Calculated properties

We ran AM05 on Ti4Ru3Al (P4/mmm) and found that its formation energy from the elements is -0.62 eV/atom.

We ran vdW-DF3-opt1 on ScNb2B6 (P6/mmm) (remark: doubtful: it includes the strain energy of another functional's geometry) and found that its formation energy from the elements is -0.90 eV/atom.

We ran SevenNet-l3i5 (machine-learned potential) on TaGaF6 (Fm-3m) and found that its formation energy from the elements is -2.94 eV/atom.

We ran PBEsol on Pt4CuAl3 (P4/mmm) and found that its formation energy from the elements is -0.82 eV/atom.

When SrGa3Si (I4mm) is calculated with r2SCAN, the formation energy from the elements is -0.38 eV/atom.

We ran PBEsol on RbKPtC2 (P3m1) and found that its formation energy from the elements is -0.02 eV/atom.

When Al3BP4 (P-4m2) is calculated with MS0, the formation energy from the elements is -0.55 eV/atom.

We ran PBEsol on Fe5Ga (Cmmm) and found that its formation energy from the elements is -0.07 eV/atom.

We ran vdW-DF-cx on HfAl5 (Cmmm) and found that its formation energy from the elements is -0.21 eV/atom.

We ran HSE06 on Hg3Al3Sb3SO2 (Cm) and found that its formation energy from the elements is -0.54 eV/atom.

When CaPdP (P63/mmc) is calculated with MS-B86bl, the formation energy from the elements is -1.00 eV/atom.

We ran PBEsol on HfHgS2 (P3m1) and found that its formation energy from the elements is -1.16 eV/atom.

When Mg2PbSnTe4 (Pmm2) is calculated with PBEsol, the formation energy from the elements is -0.55 eV/atom.

We ran LDA on GeSb2Se2Te2 (R-3m) and found that its formation energy from the elements is -0.05 eV/atom.

When Cu2IrAg (P4/mmm) is calculated with PBEsol, the formation energy from the elements is 0.18 eV/atom.

When WPd2 (Immm) is calculated with rev-vdW-DF2 (remark: doubtful: it includes the strain energy of another functional's geometry), the formation energy from the elements is -0.08 eV/atom.